Calculations on a C atom (bonded to 3 H and C; one of 3 alike) of intact adsorbed tBuOH on (2×2)-O_hcp/Ru(0001) at θ_O = 0.25 (surface coverage 0.99 nm⁻²) with RPBE ΔSCF on r2SCAN+rVV10 geometries (remark: its lab check passed, but had no case like this; the hole is probably overscreened in this small cell) yield a C 1s BE (vs. E_F, one-point calibration to experiment) of 284.90 eV. Calculations on a neutral He atom interacting with a neutral Zr atom in vacuum (lowest-energy electronic state found) with scalar-relativistic r2SCAN yield a highest occupied molecular orbital (HOMO) energy at r = 2.2 Å of -3.21 eV and a highest occupied molecular orbital (HOMO) energy at r = 2.4 Å of -3.21 eV.